Computed values

La2Si2O7 glass, reaction La-O + H2 → La-H + H-O of one molecule with one La-O bond, average of 3 typical bonds by rev-vdW-DF2 on r2SCAN+rVV10 geometries (remark: the same calculation in r2SCAN+rVV10 missed its lab check on reaction energies; a learned potential made the glass; the search is unsure in glasses with a metal; many such bonds gave no path; at some sites the attacked bond doesn't fully break) => reaction energy (from the free gas and the empty glass, negative if favourable) 1.71 eV